Computed values

Hf5Ru6Sn (Immm, No. 71) was studied in hybrid DFT (HSE06), where its electronic density of states near the Fermi level (within about 0.4 eV) equals 0.060 states/eV per atom.
Br2H2OSZr2 (Pm, No. 6) was studied in rev-vdW-DF2, where its cell volume per atom equals 17.1 Å3/atom.